According to PBEsol, a (0001) thin film of Fe$_{3}$Sn (about 8 Å thick, with Re for the outermost Sn) (remark: doubtful) has a DOS near E$_{F}$ (about ±0.2 eV) of 1.109 states/eV per atom, a near-E$_{F}$ spin polarization of -50.77 % and a maximum atom-resolved spin moment of 2.282 μB.